Calculated properties

CdTe (F-43m), 30° Shockley partial, Burgers vector 1/6⟨112⟩, line along ⟨110⟩, glide plane (111), lowest core structure found, dipole array with cores 22 Å apart by DFT-r2SCAN (remark: not checked against measurements) -> smallest Cd-Te bond distance at the Cd core 2.75 Å, max. Cd-Te bond length, Cd core 2.91 Å